Computed values

Q: What does HSE06 give for Ti₃PbO₇ (P2₁/m)?
A: The calculated band-gap energy is 3.26 eV.

Task: estimate the HSE06 result for Cd2HfZrN4 (Imma) (Imma order with 46% unlike pairs).
Answer: calculated band-gap energy 2.31 eV

Q: What does LDA (VWN) give for CrMoIr2 (P2/m)?
A: The calculated band-gap energy is 0.00 eV.

Q: What does HSE06 give for PdCo₂Fe₉ (P4/mmm)?
A: The calculated band-gap energy is 0.00 eV.

Q: What does r²SCAN give for Co₄WNb₅ (P4/mmm) (same cell size and shape as Nb₅WMo₄)?
A: The calculated band-gap energy is 0.00 eV.

Q: What does OFR2 give for GaAl₂Cr₆B₆ (C2/m) (biaxially strained by +1% in the (100) plane)?
A: The calculated band-gap energy is 0.00 eV.

Task: estimate the MS0 result for SnPdCa (P2₁/c).
Answer: calculated band-gap energy 0.00 eV

Q: What does DD-r2SCANH give for Al₂Cd₂Se₃Te₂ (P3̄m1) (same cell size and shape as Mg₂Al₂Se₃Te₂)?
A: The calculated band-gap energy is 1.90 eV.